First-principles data

Q: What does LDA give for pyrite-type SiO2 in Pa-3?
A: The formation enthalpy is -2.73 eV atom⁻¹.
Experiment gives SiO2 (cristobalite) a formation enthalpy of -909.5 kJ/mol (298 K).

Q: What does r²SCAN give for Nb6Cr2Sn in Imm2 (-1.5% biaxial strain in the (001) plane)?
A: The largest Nb–ligand distance in the first coordination shell is 3.623 Å and the out-of-plane strain ε_⊥ for the (001) orientation is 1.573 %.

Task: estimate the Stillinger-Weber (force field) result for Hg4SSe2Te in P-4m2, no. 115.
Answer: lowest ω_opt(Γ) (< 0 if imaginary) 41.34 cm^-1

Task: estimate the PBEsol result for ordered Sn0.5Ge0.5Se in P4/mmm, no. 123.
Answer: formation enthalpy -0.30 eV atom⁻¹